Computed values

Ca₂LaY in No. 99 by HSE06 => calculated bandgap 0.00 eV
V₅Ge in No. 65 by HSEsol+SOC => calculated bandgap 0.00 eV
WAlO₄ in No. 164 by r²SCAN => calculated bandgap 3.22 eV
BaSrAl₂ in No. 63 by HSEsol => calculated bandgap 0.00 eV
InAl₂NP₂ in No. 119 by r²SCAN+SOC => calculated bandgap 0.65 eV
Ba₆Sr₈Ni (112̄0) surface in No. 148, 11.3 Å film by HSE06 => calculated bandgap 0.00 eV
Ru₂Rh₃Pt₄ (001) surface in No. 12, 11.6 Å film by mBEEF => calculated bandgap 0.00 eV
CdInSbSe (112̄0) surface in No. 160, 11.2 Å film by r²SCAN => calculated bandgap 1.20 eV
Au7Ag6 in R-3m, (10-11) surface, 4.6 Å film by PBEsol => calculated bandgap 0.00 eV
Pt₃GeBi₅, (101̄0)-cut slab, about 11 Å thick (on the ordered crystal's own axes) by TASK => calculated bandgap 0.00 eV
ThFe₂Ge₂ (101) surface in No. 139, 3.8 Å film by HSE06 => calculated bandgap 0.00 eV
Ti₂In (010) surface in No. 63, 14.4 Å film by HSEsol => calculated bandgap 0.00 eV
Sc₃Ir₂Cu (110) surface in No. 123, 4.4 Å film by HSE06 => calculated bandgap 0.00 eV
SrTl3 in Pm-3m by HSE06 => calculated bandgap 0.00 eV
InAl₄AsSb₄ in No. 44 by r²SCAN+D3(BJ) => calculated bandgap 1.30 eV
Ca₅LaN₄ (100) surface in No. 12, 22.7 Å film by HSE06 => calculated bandgap 0.00 eV